Calculated properties

At the HSE06 level, BaCo2Ge2 (I4/mmm) shows a DOS near EF (about ±0.2 eV) of 0.196 states/eV per atom. According to r2SCAN+SOC, LaAgAl6 (P4/mmm) has a volume of 20.3 Å^3/atom. At the SevenNet-l3i5 (machine-learned potential) level, ordered MgSiP1.5Sb0.5 (C2) shows a frequency of the lowest Γ-point optical mode (negative values denote imaginary frequencies) of 87.58 cm-1. According to rVV10, VSnS2Se2 (P-3m1) has a calculated density of 4.828 g/cm³, an average nearest-neighbor distance of 2.578 Å, a lattice parameter a of 3.619 Å, a length of lattice vector c of 11.88 Å and a mean bond length between the V site and its 6 nearest neighbours of 2.564 Å. At the PBEsol level, KPt2As2 (I4/mmm) (on the lattice of KCo2As2) (remark: without LO-TO splitting) shows a highest Γ-point phonon frequency of 263 cm-1. At the BEEF-vdW level, zinc telluride (ZnTe) (P6422) (+1.2% biaxial strain in the (11-20) plane) shows a strain energy Es of 1.951 meV per atom and an average in-plane normal stress (+ tensile, − compressive) of 1.004 GPa. At the r2SCAN level, CsNaCdO2 (C2/m) shows an avg. NN distance (Cs) of 2.879 Å. At the r2SCAN+D3(BJ) level, TiSnS4 (P-3m1) (+1.5% biaxial strain in the (0001) plane) shows a lattice parameter a of 3.597 Å, a length of lattice vector c of 11.52 Å, a calculated density of 3.792 g/cm³, an average nearest-neighbor distance of 2.508 Å, a minimum first-shell coordination distance d_min of S of 2.464 Å and a maximum distance from S to its first-shell neighbors of 2.552 Å. At the PBEsol level, K2AuCuSe2 (C2/m) shows a frequency of the lowest Γ-point optical mode (negative values denote imaginary frequencies) of 23.06 cm-1, a direction-averaged optical dielectric constant of 5.706 and a polarization-averaged long-wavelength refractive index of 2.389. At the MACE-MPA-0 (machine-learned potential) level, Ba3Sc4O9 (R-3) shows a frequency of the lowest Γ-point optical mode (negative values denote imaginary frequencies) of 51.94 cm-1. According to r2SCAN, SrCa2Se3 (P-3m1) has a reciprocal of the direction-averaged inverse hole effective mass of 0.441 m_0, a VRH shear modulus G of 33.52 GPa, a Hill-averaged Young's modulus of 82.02 GPa, a C11 of 91.26 GPa and a C12 of 25.24 GPa. According to LDA, Ti3Ge (Pm-3m) has a DOS near EF (about ±0.2 eV) of 1.355 states/eV per atom and a mean Fermi velocity ⟨vF⟩ of 2.322 10⁵ m/s. At the r2SCAN level, YBi3O4Se2 (Amm2) (+1% biaxial strain in the (001) plane, other dimensions held) shows an average nearest-neighbor distance of 2.478 Å, a minimum first-shell coordination distance d_min of Se of 3.214 Å and a maximum distance from Se to its first-shell neighbors of 3.910 Å. According to evGW@r2SCAN, Ag2SnS2Te (Cmc21) has a computed energy band gap of 0.89 eV. According to LDA, FeNi5 (P4/mmm) has a DOS near EF (about ±0.2 eV) of 1.372 states/eV per atom, a near-EF spin polarization of -71.86 % and a maximum spin magnetic moment on a single atom of 2.576 Bohr magnetons. According to TASK, RbMgInCl6 (P312) (on the lattice of RbMgBiCl6) has a computed Eg (direct) of 5.286 eV. At the HSE06 level, MoV2N (C2/m) shows a DOS near EF (about ±0.2 eV) of 0.495 states/eV per atom and a mean Fermi velocity ⟨vF⟩ of 5.125 10⁵ m/s. At the PET-OMat-S (machine-learned potential) level, TiNbNi2Zn2 (P-3m1) (+1% uniaxial strain along [1-100]) shows a volume of 13.8 Å^3/atom. At the PBEsol level, WAlO4 (C2/m) (-0.5% biaxial strain in the (010) plane) shows a frequency of the lowest Γ-point optical mode (negative values denote imaginary frequencies) of 150.7 cm-1. At the TPSS level, RbIrS2 (R-3m) shows a computed energy band gap of 0.00 eV. At the r2SCAN+SOC level, CaZrSb (P4/nmm) shows a DOS near EF (about ±0.2 eV) of 0.307 states/eV per atom. At the PBEsol level, LiBeAs (P63/mmc) shows a frequency of the lowest Γ-point optical mode (negative values denote imaginary frequencies) of -103.3 cm-1. According to MACE-MPA-0 (machine-learned potential), BeCdGeS3O (P1) (+2% biaxial strain in the (010) plane) has a strain energy Es of 4.669 meV per atom and an average in-plane normal stress (+ tensile, − compressive) of 1.913 GPa. At the HSE06 level, NaMgBiO4 (I-4) (at 20 GPa) shows a computed Eg (direct) of 2.025 eV. At the WC level, YNi3Cu2 (P6/mmm) (+0.75% biaxial strain in the (0001) plane) shows a volume of 13.6 Å^3/atom. According to TM, In3Al2N2P3 (R3m) has a computed energy band gap of 0.00 eV. At the PET-OMAD-S (machine-learned potential) level, VNbC (R3m) shows a ΔEf of -0.46 eV atom⁻¹. According to r2SCAN, Ba4SbSe2Br (I4/mmm) has a reciprocal of the direction-averaged inverse hole effective mass of 0.372 m_0. At the SevenNet-l3i5 (machine-learned potential) level, CaLaPd (Cmcm) shows a ΔEf of -0.58 eV atom⁻¹. At the r2SCANh level, SnSi3 (P3m1) shows a computed Eg (direct) of 0.813 eV. According to PBEsol, MgHf2Au3 (P4/mmm) has a volume of 18.3 Å^3/atom. According to PET-OMat-S (machine-learned potential), LaHf2Ga2 (I4/mmm) (remark: without LO-TO splitting) has a highest Γ-point phonon frequency of 205 cm-1.